With r²SCAN on HSE06 geometries, we obtain for a zinc–calcium defect pair (Zn_Ga–Ca_Ga) in monoclinic Ga2O3 (charge -1, spin 1/2, on the Ga site with 4 O at a mean 1.84 Å and the Ga site with 6 O at a mean 2.00 Å, about C1 symmetry, nucleus: Ga with 4 O at 1.83 to 1.87 Å, 3.43 Å from the atom with the most spin) a ⁶⁹Ga quadrupole coupling constant of -16.9 MHz and a ∫(ρ↑ − ρ↓) dV over the atom's Voronoi cell of -0.001 electrons.

Calculations on an indium–beryllium defect pair (In_Ga–Be_Ga) in wurtzite GaN (charge 0, spin 1/2, about C1 symmetry, nucleus: Ga with 4 N at 1.91 to 1.94 Å, 1.94 Å from the atom with the most spin) with DD-PBE0 on HSE06 geometries yield a ⁶⁹Ga quadrupole coupling constant of 12.6 MHz and a ∫(ρ↑ − ρ↓) dV over the atom's Voronoi cell of -0.004 electrons.